Within MACE-MPA-0 (machine-learned potential), rhombohedral Na2NbSbO6 [#148] (R-3 order with 0% unlike pairs) is found to have an energy relative to the R3 order of -35.32 meV/atom.
Within GFN1-xTB (tight binding), 14H-SiC [P3m1] (+3% biaxial strain in the (0001) plane, other dimensions held) is found to have a hole mass (harmonic mean over directions) of 0.757 m_e. Measurements on unstrained SiC (6H, P63mc) find a hole mass of 1 m_e.
trigonal ordered CdS0.5Te0.5 [#156] was studied in DFT (PBEsol), where its volume equals 29.4 Å³/atom.
Within GFN1-xTB (tight binding), Mo3WS8 [Pmm2] (remark: doubtful: it relaxed to a cell whose proportions differ from the given one's by over 8%) is found to have a volume of 17.6 Å³/atom.
Within DFT (PBEsol), trigonal La2ScIn9 [#164] is found to have a volume of 24.8 Å³/atom.
Within PET-OMat-S (machine-learned potential), Hf4NbN5 [I4/mmm] (-2.4% biaxial strain in the (100) plane) is found to have a volume of 11.2 Å³/atom.
Within rigid-ion Morse (force field), cubic Al4MgZnO8 [#216] (-1% biaxial strain in the (111) plane) is found to have an energy relative to the unstrained cell of 2.533 meV/atom and a mean in-plane stress, positive in tension of -4.382 GPa.
trigonal ordered Cd0.5Zn0.5Te [#156] was studied in MACE-MPA-0 (machine-learned potential), where its energy of formation equals -0.48 eV/atom.